At the DD-r2SCANH level, C₂₄H₁₀F₂₄N₁₀Rh₂ (P1̄) shows a calculated bandgap energy of 6.89 eV.
At the r2SCAN level, CmPt₂ (Fd3̄m) (+1% [111] uniaxial strain) shows a calculated bandgap energy of 0.00 eV.
At the r2SCAN+D3(BJ) level, C₆F₈O₄ (P1̄) (under an applied pressure of 4.5 GPa) shows a calculated bandgap energy of 3.26 eV.
According to GW (G0W0@PBE), V3Pd2Pt (P4/mmm) (+2.4% uniaxial strain along [110]) has a calculated bandgap energy of 0.00 eV.